Calculated properties

| formula | system | functional | remark | net Ni growth per cycle (300 °C) [atoms/nm²] |
|---|---|---|---|---|
| thermal ALD of Ni on Ni(111) from Ni(tmeda)Cl2, then chd | doses: 10 Pa for 2 s then 100 Pa for 10 s, with 5 s purges, chd: 1,3-cyclohexadiene, tmeda: tetramethylethylenediamine | a mean-field microkinetic model on RPBE//rev-vdW-DF2 (worse than guessing on published processes) | this model missed its lab check; the model has no sink for the precursor's carbon, so any that stays limits growth; the precursor may be bound too weakly, as this method favours another spin; no growth of Ni, with solid C favoured; that may be false, as this functional puts deposition too far uphill; not yet steady | 0.024 |